{"formula": "Bi1 Cd1 I1 Se2", "sg": "C2/m, No. 12", "xc": "optB86b-vdW", "D_calc [g cm⁻³]": 6.90, "decomposition energy (negative if stable) [meV atom⁻¹]": 7}